Calculated properties

Formula & Space group & System & Theory & Remark & Result \\
\hline
wurtzite gallium mononitride & - & W_i diffusion, path: the lowest for long-range travel within one plane, charge +3 & DFT-HSE06 & the supercell may bias an open shell's anisotropy; not checked against measurements & dE_m/dε for in-plane biaxial strain, (001) plane (ε > 0 in tension) -53 meV/%; lowest (signed) strain coefficient of the migration energy among orientations, under uniaxial tension along [100] -75 meV/%; (∂Em/∂ε)_max over orientations, uniaxial stress along [100], tension positive 49 meV/% \\
low quartz (silicon(IV) oxide) & - & Fe_i diffusion, path: the lowest for long-range travel along one line, charge +1 & DFT-PBEsol & the supercell may bias an open shell's anisotropy; not checked against measurements & dE_m/dε for in-plane biaxial strain, (001) plane (ε > 0 in tension) 16 meV/%; lowest (signed) strain coefficient of the migration energy among orientations, under uniaxial tension along [100] -5 meV/%; (∂Em/∂ε)_max over orientations, uniaxial stress along [100], tension positive 29 meV/% \\
ordered Hf0.5Zr0.5O2 & Pc & Ag_i diffusion, an ordered alloy, path: the lowest for long-range travel along one line, charge +2 & DFT-HSE06 & a rival form or path lies close; the supercell may bias an open shell's anisotropy; not checked against measurements & dE_m/dε for in-plane biaxial strain, (001) plane (ε > 0 in tension) -82 meV/%; strain derivative of the migration barrier for uniaxial stress along [100] (tensile strain positive) -61 meV/% \\
InGaZnO4 (indium gallium zinc oxide) & P2/m & Co_i diffusion, with its cations ordered, path: the lowest for long-range travel along one line, charge +2 & DFT-HSE06 & a rival form or path lies close; the supercell may bias an open shell's anisotropy; not checked against measurements & dE_m/dε for in-plane biaxial strain, (001) plane (ε > 0 in tension) -79 meV/%; strain derivative of the migration barrier for uniaxial stress along [100] (tensile strain positive) -50 meV/% \\
4H-carborundum & P63mc & diffusion of Si-site Te via Si vacancies, path: the lowest for long-range travel within one plane, charge +1 & DD-r2SCAN & a rival form or path lies close; the supercell may bias an open shell's anisotropy; not checked against measurements & dE_m/dε for in-plane biaxial strain, (001) plane (ε > 0 in tension) -352 meV/%; lowest (signed) strain coefficient of the migration energy among orientations, under uniaxial tension along [100] -217 meV/%; (∂Em/∂ε)_max over orientations, uniaxial stress along [100], tension positive -18 meV/% \\
monoclinic zirconium(IV) oxide & - & Cr_i diffusion, path: the lowest for long-range travel along one line, charge +3 & DFT-PBEsol & a rival form or path lies close; the supercell may bias an open shell's anisotropy; not checked against measurements & dE_m/dε for in-plane biaxial strain, (001) plane (ε > 0 in tension) -62 meV/%; strain derivative of the migration barrier for uniaxial stress along [100] (tensile strain positive) 48 meV/% \\
β-trisilicon tetranitride & - & Mn_i diffusion, path: the lowest for long-range travel along one line, charge 0 & DFT-HSE06 & the supercell may bias an open shell's anisotropy; not checked against measurements & dE_m/dε for in-plane biaxial strain, (001) plane (ε > 0 in tension) -70 meV/%; lowest (signed) strain coefficient of the migration energy among orientations, under uniaxial tension along [100] -59 meV/%; (∂Em/∂ε)_max over orientations, uniaxial stress along [100], tension positive 1 meV/% \\
HfO2 (hafnium(IV) oxide) & Pca21 & Ag_i diffusion, path: the lowest for long-range travel along one line, charge 0 & DFT-r2SCAN & a rival form or path lies close; the supercell may bias an open shell's anisotropy; not checked against measurements & dE_m/dε for in-plane biaxial strain, (001) plane (ε > 0 in tension) -174 meV/%; strain derivative of the migration barrier for uniaxial stress along [100] (tensile strain positive) -48 meV/% \\